* tetragonal HfNb₂O₁₀W (P4), at 10 GPa: HSE06+BSE reflectance at 589 nm 15.32 %, refractive index at 589 nm 2.286
* orthorhombic MgO₃V (Cmcm), -1% biaxial strain in the (010) plane: DFT-PBEsol reflectance at 589 nm 9.432 %, refractive index at 589 nm 1.843, extinction coefficient at 589 nm 0.239, refractive index at 193 nm 2.038, extinction coefficient at 193 nm 1.101
* trigonal AcAgO₆Te (P312): DFT-r2SCAN reflectance at 589 nm 25.17 %, refractive index at 589 nm 1.805, extinction coefficient at 589 nm 1.334, refractive index at 193 nm 1.807, extinction coefficient at 193 nm 0.385
* monoclinic Hg₄SSe₃ (Pm): MVS (remark: doubtful: the cells may differ in a second way, such as a distortion that only some of them made, so their differences needn't come from the stated change) reflectance at 589 nm 24.22 %
* hexagonal AsHf₄N₂S (P6̄m2): MS-PBEl reflectance at 589 nm 55.99 %, refractive index at 589 nm 3.293, extinction coefficient at 589 nm 3.392, refractive index at 193 nm 2.006, extinction coefficient at 193 nm 1.579
* tetragonal CGa₂Hf₆ (P4/mmm): r2SCAN-L reflectance at 589 nm 51.61 %, refractive index at 589 nm 3.898, extinction coefficient at 589 nm 2.869, refractive index at 193 nm 1.479, extinction coefficient at 193 nm 2.370
* TaCu (P4/mmm): AM05 reflectance at 589 nm 50.89 %, refractive index at 589 nm 2.662, extinction coefficient at 589 nm 2.876, refractive index at 193 nm 1.684, extinction coefficient at 193 nm 2.166
* tetragonal CdPbSeTe (P4/nmm), at 3 GPa: DFT-r2SCAN (remark: doubtful) reflectance at 589 nm 47.42 %, refractive index at 589 nm 4.232, extinction coefficient at 589 nm 2.195